- Ga₂NAs in No. 160: MACE-MPA-0 (machine-learned potential) cell volume per atom 17.3 A^3/atom